formula & symmetry & system & theory & result \\
\hline
potassium sodium beryllium iodide KNaBeI$_{4}$ & Pnma, #62 & - & r2SCAN+rVV10 & net magnetic moment 0.00 μB per atom \\
lithium antimonate (LiSbO$_{3}$) & Pnna, #52 & - & hybrid DFT (HSE06) & calculated band gap 4.28 eV \\
strontium magnesium molybdate (Sr$_{2}$MgMoO$_{6}$) & I4/m, #87 & - & DFT (r2SCAN) & formation energy -2.90 eV per atom \\
BaCd2Pb2 & I4/mmm & - & r2SCAN+rVV10 & density 8.34 g/cm³; energy above competing phases 34 meV/atom; cohesive energy 2.60 eV/atom; states at Fermi level 0.52 per eV per atom \\
Cs2PbI6 & Fm-3m & - & hybrid DFT (HSE06) & calculated band gap 0.00 eV \\
beta-OsP4 & P-1 & temperature: 300 & DFT (r2SCAN) & lattice thermal conductivity in its best direction at 300 K by the Boltzmann equation in r2SCAN 27.59 W/(m K); mean lattice thermal conductivity with one isotope of each element at 300 K by the Boltzmann equation in r2SCAN 26.62 W/(m K); share of the heat-carrying phonons' scattering that is by four-phonon collisions at 300 K by the Boltzmann equation in r2SCAN 1 %; free path beyond which half of the heat is carried at 300 K by the Boltzmann equation in r2SCAN 210.7 nm \\
rhodium niobium oxide RhNbO$_{4}$ & I4$_{1}$md, #109 & - & DFT (r2SCAN) & calculated band gap 1.23 eV \\
NaAuSe & Cmme & - & hybrid DFT (HSE06) & calculated least direct gap 3.13 eV \\
Cs1 La1 O12 P4 & P2$_{1}$, #4 & - & DFT (r2SCAN) & formation energy -2.67 eV per atom \\
Zr-Ni-In compound ZrNiIn & P$\bar{6}$2m, #189 & - & r2SCAN+rVV10 & formation energy -0.50 eV per atom \\
YRh2Zn3 & Pmma & - & DFT (PBEsol) & density 8.43 g/cm³; states at Fermi level 0.48 per eV per atom \\
indium molybdenum selenide In$_{2}$Mo$_{6}$Se$_{7}$ & R3, #146 & - & DFT (r2SCAN) & volume 21.3 Å³ per atom \\
Li-Cu-Be compound LiCuBe$_{2}$ & Fm$\bar{3}$m, #225 & - & DFT (PBEsol) & net magnetic moment 0.00 μB per atom \\
zirconium nitride bromide (ZrNBr) & P4/nmm, #129 & - & r2SCAN+rVV10 & density 5.33 g/cm³; energy above competing phases 142 meV/atom; cohesive energy 5.89 eV/atom \\
yttrium nitride Y$_{2}$N & I4$_{1}$/amd, #141 & - & DFT (r2SCAN) & formation energy -1.21 eV per atom \\
Na-Ba-Bi compound Na$_{4}$BaBi$_{2}$ & R$\bar{3}$m, #166 & - & r2SCAN+rVV10 & net magnetic moment 0.00 μB per atom \\